Calculated properties

With RPBE ΔSCF on r²SCAN+rVV10 geometries, we obtain for a surface Ru atom (bonded to 9 Ru, and to Cl of the adsorbate; level with the adsorbate-free surface's top heavy atom) beside intact adsorbed HCl on uncovered (0001) face of ruthenium (coverage 0.99 per nm²) (remark: at best metastable, as a reacted form is lower) a core-level Ru 3d5/2 binding energy (from the Fermi level, calibrated to one measured line) of 279.72 eV and a core-level Ru 3d5/2 binding-energy shift (relative to the substrate's own line) of -0.27 eV.
With r²SCAN-D4//ωB97X-D3(BJ), we obtain for the gas-phase dissociative electron attachment e⁻ + InMe2I → InMeI + CH3⁻ (remark: not checked against measurements) a thermochemical threshold energy at 0 K of 2.46 eV.
Calculations on a pair made of a substitutional Pt atom and interstitial O (Pt_Si–O_i) in diamond cubic silicon (Fd-3m, No. 227) (charge -1, Cs symmetry, local vibrational mode: the 2nd highest of 2, mostly of atoms other than the defect's O) with r2SCAN yield a share of the mode's kinetic energy (on a Si 1.61 Å from the defect's O) of 0.50 and a share of the mode's kinetic energy (on a Si 1.62 Å from the defect's O) of 0.47.
With ωB97M-V/C-PCM//B3LYP-D4, we obtain for the aqueous cleavage of the Si-O bond of Si(OSiH3)2(OCH3)-OSiH3 (a cluster model of SiO2) by HF with H3O⁺ (3 further explicit waters, etchant at 1 mol/L, its parts already together, associative path) (remark: this method missed its lab check) a Gibbs energy barrier at 25 °C (largest rise from the reactants or any minimum reached first) of 61.5 kJ/mol and a log10 of the Eyring rate per bond in s⁻¹ (25 °C, 1 mol/L of preassociated etchant) of 2.0.
With r²SCAN-D4//ωB97X-D3(BJ), we obtain for the gas-phase dissociative electron attachment e⁻ + Ga(MeCp)Me2 → GaMe2⁻ + MeCp (remark: not checked against measurements) a thermochemical threshold energy at 0 K of 1.87 eV.
With r²SCAN+rVV10 with PBEsol's Born charges and ε∞, we obtain for rutile TiO2 ((100) film clamped to the lattice of SnO2, space group Pnn2, the ideal rutile cell's axes, single domain at 0 K and fixed strain) (remark: this method missed its lab check; the cell is polar, so this may be a frozen ferroelectric's response; undoped rutile TiO2 comes out much too soft) a mean static permittivity of 52.9, a static permittivity normal to the film of 52.1, a static permittivity along a of 52.1, a static permittivity along b of 75.9 and a static permittivity along c of 30.7.
With r²SCAN+rVV10, we obtain for initially clean bixbyite In2O3(111) after adsorption of 3.4 HBr/nm² (1.78 nm² cell) a mean Bader charge (added H bonded to 1 O) of 0.60 e and a mean H-O bond length (added H bonded to 1 O) of 0.982 Å.
With r²SCAN+rVV10, we obtain for rutile-phase TiO2 containing 2 Bi in place of Ti and 1 vacant O site per 12 formula units (lowest arrangement found, stress-free, space group Pm) (remark: not checked against measurements; the rutile cell is partly reconstructed; the rutile cell can't hold a distortion that may lower it; its symmetry isn't settled) a share of O in the valence band edge of 0.67, a share of Bi in the valence band edge of 0.23, a share of Ti in the valence band edge of 0.10, a share of Ti in the conduction band edge of 0.89 and a share of O in the conduction band edge of 0.08.
With ωB97X-D3(BJ), we obtain for the transition state of the gas-phase oxidative addition Ir(hfac)(CO)2 + H2 → IrH2(hfac)(CO)2 (singlet path; hfac: hexafluoroacetylacetonate) a H-H distance (breaking bond) of 0.91 Å, a H-H Mayer bond order (breaking bond) of 0.59, a Ir-H distance (shorter forming bond) of 1.73 Å, a Ir-H Mayer bond order (shorter forming bond) of 0.43, a Ir-H distance (longer forming bond) of 1.80 Å and a Ir-H Mayer bond order (longer forming bond) of 0.35.
With B2GP-PLYP-D3(BJ)//ωB97X-D3(BJ), we obtain for the gas-phase ion-pair formation e⁻ + BMe(OH2) → B(OH2)⁻ (as loosely held pieces) + CH3⁺ + e⁻ (remark: not checked against measurements) a thermochemical threshold energy at 0 K of 7.86 eV.
Calculations on a free-standing (100) film of 6 cation layers cut from antipolar orthorhombic (Pbca) Hf0.5Zr0.5O2 (indexed on a 10.0 × 5.2 × 5.1 Å cell, Hf and Zr in alternate planes, 1×2 cell, bare) with r²SCAN+rVV10 (remark: not checked against measurements) yield a mean cation Bader charge in cation layer 1 (counted from the surface, mean of both faces) of 2.58 e, a mean cation Bader charge in cation layer 2 (counted from the surface, mean of both faces) of 2.66 e and a mean cation Bader charge in cation layer 3 (counted from the surface, mean of both faces) of 2.67 e.
With rev-vdW-DF2, we obtain for an ordered monolayer of the carboxylic acid C5H10O2 (R-COOH → RCOO* + ½ H2, R = butyl) on clean Mo(110) single-crystal surface (4.77 molecules per nm², 1 per cell) (remark: this kind of calculation missed its lab check; a carboxylate has bent over, and binds through its carbon too) a monolayer thickness (from the uncoated surface's top atom to the molecules', not counting H) of 6.0 Å.
With LAK + Landauer transport, we obtain for the Σ83 (992)[1-10] symmetric tilt grain boundary in bcc W (remark: the same calculation in r2SCAN missed its lab check) a specific resistance of 1.50 fΩ m², a mean electron reflection probability of 51.5 % and a Landauer conductance per area of 0.3431 ×10¹⁵ S/m².
Calculations on perovskite-type SrHfO3 in which lanthanum replaces 1 of the strontium atoms and nitrogen replaces 1 of the oxygen atoms in 8 formula units (lowest arrangement found, stress-free, space group Pm, pseudocubic axes a ≤ b ≤ c) with PBEsol on r²SCAN+rVV10 geometries (remark: not checked against measurements) yield a mean Born effective charge of Hf along a of 5.69 e, a mean Born effective charge of Hf along b of 5.59 e, a mean Born effective charge of Hf along c of 5.83 e, a mean Born effective charge of O along a of -2.83 e, a mean Born effective charge of O along b of -2.78 e and a mean Born effective charge of O along c of -2.72 e.
With ωB97X-D3(BJ), we obtain for the transition state for the gas-phase addition reaction MoOCl3 + H2 → MoH(OH)Cl3 (doublet path) a H-H distance (breaking bond) of 1.26 Å, a H-H Mayer bond order (breaking bond) of 0.25, a Mo-H distance (forming bond) of 1.80 Å, a Mo-H Mayer bond order (forming bond) of 0.68, a H-O distance (forming bond) of 1.16 Å and a H-O Mayer bond order (forming bond) of 0.53.
With r²SCAN+rVV10, we obtain for one Au atom on free-standing monolayer 1T-PtSe2 with one Pt vacancy (where it lands from above, in a periodic sheet of 47 atoms) (remark: the spin state depends on the k-mesh) a highest filled level relative to the vacuum (on the atom's side) of -5.19 eV and a lowest empty level relative to the vacuum (on the atom's side) of -4.90 eV.
With RPBE ΔSCF on r²SCAN+rVV10 geometries, we obtain for an I atom (bonded to Ti, and to Al of the surface; one of 2 alike) of intact adsorbed TiI4 on bare NiAl(110) (coverage 1.08 per nm²) (remark: not checked against measurements; at best metastable, as a reacted form is lower) a core-level I 3d5/2 binding-energy shift (relative to I bonded to Ti in gaseous titanium tetraiodide, after adding the adsorbate-free surface's work function) of -1.99 eV.
With LAK on r²SCAN geometries, we obtain for an O atom (bonded to 1 In and 2 Ga at 1.86 to 2.28 Å) in In-Ga-Zn oxide (amorphous, 3:1:1 metal atomic ratio) (defect-free, quenched sample 1) (remark: such values missed their lab check; a learned potential made the glass) a quadrupole coupling C_Q of ¹⁷O of 4.97 MHz.
With r²SCAN on r²SCAN+rVV10 geometries, we obtain for a surface Co atom (bonded to H and 7 Si; 0.5 Å below the adsorbate-free surface's top heavy atom) beside reacted SiH4 (split into SiH3 (on Co) and H (on Co and Si)) on bare CoSi2(111), ending in a Si-Co-Si trilayer (coverage 0.91 per nm²) (remark: other products may be lower) a Bader charge of Co (ground state) of -0.90 e and a Bader charge of Co (with the core hole, counting its charge) of -0.65 e.
Calculations on monolayer GeSe (SnS type) (at +2% biaxial strain, relaxed from a polar start) with PBEsol (remark: not checked against measurements) yield a calculated band gap of 1.06 eV.
With r²SCAN ΔSCF on r²SCAN+rVV10 geometries, we obtain for an N atom (bonded to 3 Rh of the surface) of adsorbed atomic N on uncovered (111) face of rhodium (coverage 1.01 per nm²) a core-level N 1s binding energy (from the Fermi level, calibrated to one measured line) of 397.35 eV.
Calculations on an aluminum–oxygen divacancy (VAl–VO) in θ-aluminum oxide (C2/m, No. 12) (charge +2, spin 3/2, on the Al site with 4 O at a mean 1.77 Å and the O site with 3 Al at a mean 1.83 Å, about Cs symmetry, nucleus: Al with 4 O at 1.75 to 1.80 Å, 3.39 Å from the atom with the most spin, mean of 2 alike) with r²SCAN on HSE06 geometries (remark: the ground state is unsure; the isotropic part lacks core polarization) yield an isotropic ²⁷Al hyperfine coupling a of -5.09 MHz and an axial ²⁷Al hyperfine coupling b (A∥ = a + 2b) of 0.23 MHz.
Calculations on a C-for-Mg substitution (CMg) in rock salt magnesium oxide with HSE06 (remark: the host's gap may be too narrow) yield a transition level above valence band (+2/+1) of 3.15 eV, a transition level below conduction band (+2/+1) of 3.39 eV, a transition level above valence band (+1/0) of 4.12 eV, a transition level below conduction band (+1/0) of 2.42 eV, a transition level above valence band (0/-2) of 4.77 eV and a transition level below conduction band (0/-2) of 1.77 eV.
Calculations on gaseous MnO(OH) (name: hydroxooxomanganese) with ωB97M-V//ωB97X-D3(BJ) yield a O 2p share of the extra electron's orbital in the relaxed anion of 82 %, a Mn 3d share of the extra electron's orbital in the relaxed anion of 12 %, a share of the extra electron's orbital in the relaxed anion that lies outside the free atoms' occupied shells of 6 % and a root-mean-square radius of the extra electron's orbital in the relaxed anion of 1.3 Å.
With ωB97M-V//ωB97X-D3(BJ), we obtain for the gas-phase dissociation CHF2CH2⁺ (rearranged) → CHF2 + CH2⁺ (parent molecule: 2,2-difluoroethyl radical) (remark: not checked against measurements) a dissociation energy at 0 K of 7.24 eV.
Calculations on the gas-phase dissociative electron attachment e⁻ + SiI(NMe2)3 → SiI(NMe2)2⁻ + NMe2 with B2GP-PLYP-D3(BJ)//ωB97X-D3(BJ) (remark: not checked against measurements) yield a thermochemical threshold energy at 0 K of 2.18 eV.
Calculations on MgAg2Zn (Fm-3m, No. 225) with PBEsol (remark: not checked against measurements) yield a product ρλ of resistivity and mean free path (constant mean free path) of 8.67 ×10⁻¹⁶ Ω m².
With r2SCAN, we obtain for threefold-coordinated Si atom bonded to two N and one O, close to the Si2N2O/Si(001) interface (3.5 Å into the amorphous Si2N2O from interface 1) (remark: one site in one model; shallow levels aren't counted) a stable charge across the gap of Si of 0.00 e.
Calculations on the reaction BH(NH2)(g) + e⁻ → B(NH2)(g) + H⁻(g) with ωB97M-V//ωB97X-D3(BJ) (remark: not checked against measurements) yield a thermochemical threshold energy at 0 K of 2.09 eV.
Calculations on a Si vacancy (VSi) in low quartz (silica) (charge -3, spin 1/2, about C1 symmetry, nucleus: O with 2 Si at 1.59 to 1.65 Å, 4.97 Å from the atom with the most spin) with DD-PBE0 on HSE06 geometries (remark: HSE06, which gave the structure, may spread the hole too far) yield an isotropic ¹⁷O hyperfine coupling a of -7.12 MHz, an axial ¹⁷O hyperfine coupling b (A∥ = a + 2b) of -1.26 MHz, a quadrupole coupling eQVzz/h of ¹⁷O of -5.49 MHz and a net spin on the atom (in its Voronoi cell) of 0.006 electrons.
With ωB97M-V//ωB97X-D3(BJ), we obtain for the gas-phase conversion of WBr5 to W(SiH3)Br4 via silylation by SiH4 with release of HBr (remark: a structure keeps a stray imaginary mode) a Eckart tunneling factor at the highest transition state (100 °C) of 1.1, a Eckart tunneling factor at the highest transition state (200 °C) of 1.1, a Eckart tunneling factor at the highest transition state (300 °C) of 1 and a Eckart tunneling factor at the highest transition state (400 °C) of 1.
Calculations on Zr–N bond cleavage in Zr(OH)3-NHZr(OH)3 (a cluster model of an oxidized zirconium nitride surface) by HF in aqueous solution (3 further explicit waters, etchant at 1 mol/L, a path on which the metal first binds the new group) with B3LYP-D4/C-PCM (remark: this method missed its lab check; rough, as its top isn't a saddle; the metal has fewer neighbors than in many solids, so may react far more easily than its film; the metal may hold too few waters; ωB97M-V's barriers on metals are below measured ones; forms with a further bridge, which can be much lower, were left out) yield a Gibbs energy rise at 25 °C (between the two points that set ωB97M-V's barrier) of 46.5 kJ/mol.